Au2Ga2Se3S [C2, monoclinic]
functional: r²SCAN
shortest Au–S bond length: 2.37 Å
shortest Ga–Se bond length: 2.37 Å
shortest Au–Se bond length: 2.43 Å

Sc3TiGa12 [P4/mmm, tetragonal]
functional: r²SCAN
scandium 3d density of states at the Fermi energy per eV per scandium atom: 0.47
titanium 3d density of states at the Fermi energy per eV per titanium atom: 0.97
gallium 4s density of states at the Fermi energy per eV per gallium atom: 0.11
gallium 4p density of states at the Fermi energy per eV per gallium atom: 0.20

Sc4FePd [C2/c]
functional: r²SCAN
enthalpy of formation: -0.28 eV per atom

V12MoGe3 [Pmmm]
functional: r²SCAN
B_0: 199 GPa